Cs2O4U (space group I4/mmm, No. 139), temperature: 300 | Boltzmann equation in PET-OMat, on a structure that the potential relaxed and DFT didn't | directionally averaged lattice contribution to the thermal conductivity at 300 K (MLFF + BTE): 3.11 W/m-K | MLIP-BTE lattice thermal conductivity κL in the best-conducting direction at 300 K: 4.24 W/m-K | smallest principal value of the MLIP-based BTE lattice thermal conductivity tensor at 300 K: 0.83 W/m-K | ratio of largest to smallest principal lattice thermal conductivity at 300 K from the phonon Boltzmann equation with a machine-learnt potential: 5.11 | mean phonon thermal conductivity κph at 300 K for isotopically pure material (Boltzmann transport, machine-learned force field): 3.12 W/m-K | average phonon linewidth as a percentage of frequency at 300 K from a BTE calculation with a machine learning potential (MLP): 3.3 %
N3PTi (space group Amm2, No. 38), temperature: 300 | Boltzmann equation in PET-MAD, on a structure that the potential relaxed and DFT didn't | directionally averaged lattice contribution to the thermal conductivity at 300 K (MLFF + BTE): 23.36 W/m-K | MLIP-BTE lattice thermal conductivity κL in the best-conducting direction at 300 K: 32.42 W/m-K | smallest principal value of the MLIP-based BTE lattice thermal conductivity tensor at 300 K: 13.75 W/m-K | ratio of largest to smallest principal lattice thermal conductivity at 300 K from the phonon Boltzmann equation with a machine-learnt potential: 2.36 | mean phonon thermal conductivity κph at 300 K for isotopically pure material (Boltzmann transport, machine-learned force field): 23.56 W/m-K | average phonon linewidth as a percentage of frequency at 300 K from a BTE calculation with a machine learning potential (MLP): 1.3 %
GePtSe (space group Pca2_1, No. 29), temperature: 300 | Boltzmann equation in PET-OMAD (on a structure that the potential relaxed and DFT didn't) | directionally averaged lattice contribution to the thermal conductivity at 300 K (MLFF + BTE): 17.30 W/m-K | MLIP-BTE lattice thermal conductivity κL in the best-conducting direction at 300 K: 18.20 W/m-K | smallest principal value of the MLIP-based BTE lattice thermal conductivity tensor at 300 K: 15.8 W/m-K | ratio of largest to smallest principal lattice thermal conductivity at 300 K from the phonon Boltzmann equation with a machine-learnt potential: 1.15 | mean phonon thermal conductivity κph at 300 K for isotopically pure material (Boltzmann transport, machine-learned force field): 17.80 W/m-K | average phonon linewidth as a percentage of frequency at 300 K from a BTE calculation with a machine learning potential (MLP): 0.4 %
CdGeIn2N4 (space group I-42m, No. 121), temperature: 300 | Boltzmann equation in PET-MAD, on a structure that the potential relaxed and DFT didn't | directionally averaged lattice contribution to the thermal conductivity at 300 K (MLFF + BTE): 33.54 W/m-K | MLIP-BTE lattice thermal conductivity κL in the best-conducting direction at 300 K: 34.63 W/m-K | smallest principal value of the MLIP-based BTE lattice thermal conductivity tensor at 300 K: 31.36 W/m-K | ratio of largest to smallest principal lattice thermal conductivity at 300 K from the phonon Boltzmann equation with a machine-learnt potential: 1.10 | mean phonon thermal conductivity κph at 300 K for isotopically pure material (Boltzmann transport, machine-learned force field): 35.49 W/m-K | average phonon linewidth as a percentage of frequency at 300 K from a BTE calculation with a machine learning potential (MLP): 0.5 %
K2TeO4 (space group C2/c), temperature: 300 | Boltzmann equation in PET-MAD, on a structure that the potential relaxed and DFT didn't | directionally averaged lattice contribution to the thermal conductivity at 300 K (MLFF + BTE): 2.33 W/m-K | MLIP-BTE lattice thermal conductivity κL in the best-conducting direction at 300 K: 3.56 W/m-K | smallest principal value of the MLIP-based BTE lattice thermal conductivity tensor at 300 K: 1.64 W/m-K | ratio of largest to smallest principal lattice thermal conductivity at 300 K from the phonon Boltzmann equation with a machine-learnt potential: 2.17 | mean phonon thermal conductivity κph at 300 K for isotopically pure material (Boltzmann transport, machine-learned force field): 2.34 W/m-K | average phonon linewidth as a percentage of frequency at 300 K from a BTE calculation with a machine learning potential (MLP): 3.1 %
Na3AgSn2O6 (space group C2/m), temperature: 300 | Boltzmann equation in PET-MAD, on a structure that the potential relaxed and DFT didn't | directionally averaged lattice contribution to the thermal conductivity at 300 K (MLFF + BTE): 2.50 W/m-K | MLIP-BTE lattice thermal conductivity κL in the best-conducting direction at 300 K: 3.37 W/m-K | smallest principal value of the MLIP-based BTE lattice thermal conductivity tensor at 300 K: 1.61 W/m-K | ratio of largest to smallest principal lattice thermal conductivity at 300 K from the phonon Boltzmann equation with a machine-learnt potential: 2.09 | mean phonon thermal conductivity κph at 300 K for isotopically pure material (Boltzmann transport, machine-learned force field): 2.51 W/m-K | average phonon linewidth as a percentage of frequency at 300 K from a BTE calculation with a machine learning potential (MLP): 4.2 %
AgNdTe2 (space group P21212), temperature: 300 | Boltzmann equation in PET-OMat, on a structure that the potential relaxed and DFT didn't | directionally averaged lattice contribution to the thermal conductivity at 300 K (MLFF + BTE): 0.56 W/m-K | MLIP-BTE lattice thermal conductivity κL in the best-conducting direction at 300 K: 0.59 W/m-K | smallest principal value of the MLIP-based BTE lattice thermal conductivity tensor at 300 K: 0.54 W/m-K | ratio of largest to smallest principal lattice thermal conductivity at 300 K from the phonon Boltzmann equation with a machine-learnt potential: 1.10 | mean phonon thermal conductivity κph at 300 K for isotopically pure material (Boltzmann transport, machine-learned force field): 0.56 W/m-K | average phonon linewidth as a percentage of frequency at 300 K from a BTE calculation with a machine learning potential (MLP): 6.8 %
In2Te5Zn2 (space group Imm2, No. 44), temperature: 300, grain: 50 | Boltzmann equation in PET-MAD (on a structure that the potential relaxed and DFT didn't) | directionally averaged lattice contribution to the thermal conductivity at 300 K (MLFF + BTE): 2.70 W/m-K | MLIP-BTE lattice thermal conductivity κL in the best-conducting direction at 300 K: 4.00 W/m-K | smallest principal value of the MLIP-based BTE lattice thermal conductivity tensor at 300 K: 1.70 W/m-K | ratio of largest to smallest principal lattice thermal conductivity at 300 K from the phonon Boltzmann equation with a machine-learnt potential: 2.30 | mean phonon thermal conductivity κph at 300 K for isotopically pure material (Boltzmann transport, machine-learned force field): 2.80 W/m-K | average phonon linewidth as a percentage of frequency at 300 K from a BTE calculation with a machine learning potential (MLP): 1.2 %
BaHf2O5 (space group Cmmm, No. 65), temperature: 300 | Boltzmann equation in PET-OMAD (on a structure that the potential relaxed and DFT didn't) | directionally averaged lattice contribution to the thermal conductivity at 300 K (MLFF + BTE): 7.57 W/m-K
Li2Ge2S5 (space group Cmc21), temperature: 300 | Boltzmann equation in PET-MAD, on a structure that the potential relaxed and DFT didn't | directionally averaged lattice contribution to the thermal conductivity at 300 K (MLFF + BTE): 4.31 W/m-K | MLIP-BTE lattice thermal conductivity κL in the best-conducting direction at 300 K: 6.18 W/m-K | smallest principal value of the MLIP-based BTE lattice thermal conductivity tensor at 300 K: 3.19 W/m-K | ratio of largest to smallest principal lattice thermal conductivity at 300 K from the phonon Boltzmann equation with a machine-learnt potential: 1.94 | mean phonon thermal conductivity κph at 300 K for isotopically pure material (Boltzmann transport, machine-learned force field): 4.39 W/m-K | average phonon linewidth as a percentage of frequency at 300 K from a BTE calculation with a machine learning potential (MLP): 1.3 %
rhombohedral CaO4U, temperature: 300 | Boltzmann equation in PET-OMat, on a structure that the potential relaxed and DFT didn't | directionally averaged lattice contribution to the thermal conductivity at 300 K (MLFF + BTE): 7.25 W/m-K | MLIP-BTE lattice thermal conductivity κL in the best-conducting direction at 300 K: 8.17 W/m-K | smallest principal value of the MLIP-based BTE lattice thermal conductivity tensor at 300 K: 5.40 W/m-K | ratio of largest to smallest principal lattice thermal conductivity at 300 K from the phonon Boltzmann equation with a machine-learnt potential: 1.52 | mean phonon thermal conductivity κph at 300 K for isotopically pure material (Boltzmann transport, machine-learned force field): 7.27 W/m-K | average phonon linewidth as a percentage of frequency at 300 K from a BTE calculation with a machine learning potential (MLP): 2.4 %
K2Pd3Te4 (space group Fddd), temperature: 300 | Boltzmann equation in PET-MAD, on a structure that the potential relaxed and DFT didn't | directionally averaged lattice contribution to the thermal conductivity at 300 K (MLFF + BTE): 0.32 W/m-K | MLIP-BTE lattice thermal conductivity κL in the best-conducting direction at 300 K: 0.39 W/m-K | smallest principal value of the MLIP-based BTE lattice thermal conductivity tensor at 300 K: 0.21 W/m-K | ratio of largest to smallest principal lattice thermal conductivity at 300 K from the phonon Boltzmann equation with a machine-learnt potential: 1.88 | mean phonon thermal conductivity κph at 300 K for isotopically pure material (Boltzmann transport, machine-learned force field): 0.32 W/m-K | average phonon linewidth as a percentage of frequency at 300 K from a BTE calculation with a machine learning potential (MLP): 5.6 %
KCuPdO2 (space group Pnma), temperature: 300 | Boltzmann equation in PET-MAD, on a structure that the potential relaxed and DFT didn't | directionally averaged lattice contribution to the thermal conductivity at 300 K (MLFF + BTE): 1.93 W/m-K | MLIP-BTE lattice thermal conductivity κL in the best-conducting direction at 300 K: 3.36 W/m-K | smallest principal value of the MLIP-based BTE lattice thermal conductivity tensor at 300 K: 0.60 W/m-K | ratio of largest to smallest principal lattice thermal conductivity at 300 K from the phonon Boltzmann equation with a machine-learnt potential: 5.62 | mean phonon thermal conductivity κph at 300 K for isotopically pure material (Boltzmann transport, machine-learned force field): 1.96 W/m-K | average phonon linewidth as a percentage of frequency at 300 K from a BTE calculation with a machine learning potential (MLP): 4.3 %
Li2O3Pt (space group C2/m, No. 12), temperature: 300 | Boltzmann equation in PET-MAD (on a structure that the potential relaxed and DFT didn't) | directionally averaged lattice contribution to the thermal conductivity at 300 K (MLFF + BTE): 3.60 W/m-K | MLIP-BTE lattice thermal conductivity κL in the best-conducting direction at 300 K: 4.50 W/m-K | smallest principal value of the MLIP-based BTE lattice thermal conductivity tensor at 300 K: 2.40 W/m-K | ratio of largest to smallest principal lattice thermal conductivity at 300 K from the phonon Boltzmann equation with a machine-learnt potential: 1.83 | mean phonon thermal conductivity κph at 300 K for isotopically pure material (Boltzmann transport, machine-learned force field): 3.60 W/m-K | average phonon linewidth as a percentage of frequency at 300 K from a BTE calculation with a machine learning potential (MLP): 6.8 %
TlLaSe2 (space group R-3m), temperature: 300 | Boltzmann equation in PET-MAD, on a structure that the potential relaxed and DFT didn't | directionally averaged lattice contribution to the thermal conductivity at 300 K (MLFF + BTE): 0.94 W/m-K | MLIP-BTE lattice thermal conductivity κL in the best-conducting direction at 300 K: 1.08 W/m-K | smallest principal value of the MLIP-based BTE lattice thermal conductivity tensor at 300 K: 0.67 W/m-K | ratio of largest to smallest principal lattice thermal conductivity at 300 K from the phonon Boltzmann equation with a machine-learnt potential: 1.62 | mean phonon thermal conductivity κph at 300 K for isotopically pure material (Boltzmann transport, machine-learned force field): 0.95 W/m-K | average phonon linewidth as a percentage of frequency at 300 K from a BTE calculation with a machine learning potential (MLP): 3.7 %
CaI3Na (space group R-3, No. 148), temperature: 300 | Boltzmann equation in PET-MAD, on a structure that the potential relaxed and DFT didn't | directionally averaged lattice contribution to the thermal conductivity at 300 K (MLFF + BTE): 0.59 W/m-K | MLIP-BTE lattice thermal conductivity κL in the best-conducting direction at 300 K: 0.60 W/m-K | smallest principal value of the MLIP-based BTE lattice thermal conductivity tensor at 300 K: 0.57 W/m-K | ratio of largest to smallest principal lattice thermal conductivity at 300 K from the phonon Boltzmann equation with a machine-learnt potential: 1.05 | mean phonon thermal conductivity κph at 300 K for isotopically pure material (Boltzmann transport, machine-learned force field): 0.59 W/m-K | average phonon linewidth as a percentage of frequency at 300 K from a BTE calculation with a machine learning potential (MLP): 6.3 %
BaC2CaO6 (space group P2_1/m, No. 11), temperature: 300 | Boltzmann equation in PET-MAD, on a structure that the potential relaxed and DFT didn't | directionally averaged lattice contribution to the thermal conductivity at 300 K (MLFF + BTE): 1.17 W/m-K | MLIP-BTE lattice thermal conductivity κL in the best-conducting direction at 300 K: 1.44 W/m-K | smallest principal value of the MLIP-based BTE lattice thermal conductivity tensor at 300 K: 0.92 W/m-K | ratio of largest to smallest principal lattice thermal conductivity at 300 K from the phonon Boltzmann equation with a machine-learnt potential: 1.56 | mean phonon thermal conductivity κph at 300 K for isotopically pure material (Boltzmann transport, machine-learned force field): 1.19 W/m-K | average phonon linewidth as a percentage of frequency at 300 K from a BTE calculation with a machine learning potential (MLP): 7.5 %
Rb2UO4 (space group I4/mmm), temperature: 300 | Boltzmann equation in PET-OMat, on a structure that the potential relaxed and DFT didn't | directionally averaged lattice contribution to the thermal conductivity at 300 K (MLFF + BTE): 2.95 W/m-K | MLIP-BTE lattice thermal conductivity κL in the best-conducting direction at 300 K: 3.87 W/m-K | smallest principal value of the MLIP-based BTE lattice thermal conductivity tensor at 300 K: 1.10 W/m-K | ratio of largest to smallest principal lattice thermal conductivity at 300 K from the phonon Boltzmann equation with a machine-learnt potential: 3.52 | mean phonon thermal conductivity κph at 300 K for isotopically pure material (Boltzmann transport, machine-learned force field): 2.96 W/m-K | average phonon linewidth as a percentage of frequency at 300 K from a BTE calculation with a machine learning potential (MLP): 3.6 %
K3AuGe4 (space group Pmmn), temperature: 300 | Boltzmann equation in PET-MAD, on a structure that the potential relaxed and DFT didn't | directionally averaged lattice contribution to the thermal conductivity at 300 K (MLFF + BTE): 0.67 W/m-K | MLIP-BTE lattice thermal conductivity κL in the best-conducting direction at 300 K: 0.98 W/m-K | smallest principal value of the MLIP-based BTE lattice thermal conductivity tensor at 300 K: 0.46 W/m-K | ratio of largest to smallest principal lattice thermal conductivity at 300 K from the phonon Boltzmann equation with a machine-learnt potential: 2.13 | mean phonon thermal conductivity κph at 300 K for isotopically pure material (Boltzmann transport, machine-learned force field): 0.67 W/m-K | average phonon linewidth as a percentage of frequency at 300 K from a BTE calculation with a machine learning potential (MLP): 5.6 %
CoKO2 (space group P6_3/mmc, No. 194), temperature: 300 | Boltzmann equation in PET-MAD, on a structure that the potential relaxed and DFT didn't | directionally averaged lattice contribution to the thermal conductivity at 300 K (MLFF + BTE): 27.44 W/m-K | MLIP-BTE lattice thermal conductivity κL in the best-conducting direction at 300 K: 35.94 W/m-K | smallest principal value of the MLIP-based BTE lattice thermal conductivity tensor at 300 K: 10.43 W/m-K | ratio of largest to smallest principal lattice thermal conductivity at 300 K from the phonon Boltzmann equation with a machine-learnt potential: 3.45 | mean phonon thermal conductivity κph at 300 K for isotopically pure material (Boltzmann transport, machine-learned force field): 28.09 W/m-K | average phonon linewidth as a percentage of frequency at 300 K from a BTE calculation with a machine learning potential (MLP): 0.6 %
delafossite CuO2Rh, temperature: 300 | Boltzmann equation in PET-MAD, on a structure that the potential relaxed and DFT didn't | directionally averaged lattice contribution to the thermal conductivity at 300 K (MLFF + BTE): 48.82 W/m-K | MLIP-BTE lattice thermal conductivity κL in the best-conducting direction at 300 K: 51.00 W/m-K | smallest principal value of the MLIP-based BTE lattice thermal conductivity tensor at 300 K: 47.74 W/m-K | ratio of largest to smallest principal lattice thermal conductivity at 300 K from the phonon Boltzmann equation with a machine-learnt potential: 1.07 | mean phonon thermal conductivity κph at 300 K for isotopically pure material (Boltzmann transport, machine-learned force field): 49.93 W/m-K | average phonon linewidth as a percentage of frequency at 300 K from a BTE calculation with a machine learning potential (MLP): 2.4 %
As2HfRb2 (space group Ibam, No. 72), temperature: 300 | Boltzmann equation in PET-OMAD, on a structure that the potential relaxed and DFT didn't | directionally averaged lattice contribution to the thermal conductivity at 300 K (MLFF + BTE): 0.77 W/m-K | MLIP-BTE lattice thermal conductivity κL in the best-conducting direction at 300 K: 1.36 W/m-K | smallest principal value of the MLIP-based BTE lattice thermal conductivity tensor at 300 K: 0.38 W/m-K | ratio of largest to smallest principal lattice thermal conductivity at 300 K from the phonon Boltzmann equation with a machine-learnt potential: 3.53 | mean phonon thermal conductivity κph at 300 K for isotopically pure material (Boltzmann transport, machine-learned force field): 0.77 W/m-K | average phonon linewidth as a percentage of frequency at 300 K from a BTE calculation with a machine learning potential (MLP): 3.5 %
Cd2MgO6Te (space group P2_1/c, No. 14), temperature: 300 | Boltzmann equation in PET-MAD, on a structure that the potential relaxed and DFT didn't | directionally averaged lattice contribution to the thermal conductivity at 300 K (MLFF + BTE): 3.56 W/m-K | MLIP-BTE lattice thermal conductivity κL in the best-conducting direction at 300 K: 3.92 W/m-K | smallest principal value of the MLIP-based BTE lattice thermal conductivity tensor at 300 K: 3.02 W/m-K | ratio of largest to smallest principal lattice thermal conductivity at 300 K from the phonon Boltzmann equation with a machine-learnt potential: 1.30 | mean phonon thermal conductivity κph at 300 K for isotopically pure material (Boltzmann transport, machine-learned force field): 3.59 W/m-K | average phonon linewidth as a percentage of frequency at 300 K from a BTE calculation with a machine learning potential (MLP): 2.9 %
PbSb2O6-type CaO6Sb2, temperature: 300 | Boltzmann equation in PET-MAD, on a structure that the potential relaxed and DFT didn't | directionally averaged lattice contribution to the thermal conductivity at 300 K (MLFF + BTE): 14.39 W/m-K | MLIP-BTE lattice thermal conductivity κL in the best-conducting direction at 300 K: 18.29 W/m-K | smallest principal value of the MLIP-based BTE lattice thermal conductivity tensor at 300 K: 6.57 W/m-K | ratio of largest to smallest principal lattice thermal conductivity at 300 K from the phonon Boltzmann equation with a machine-learnt potential: 2.78 | mean phonon thermal conductivity κph at 300 K for isotopically pure material (Boltzmann transport, machine-learned force field): 14.56 W/m-K | average phonon linewidth as a percentage of frequency at 300 K from a BTE calculation with a machine learning potential (MLP): 0.8 %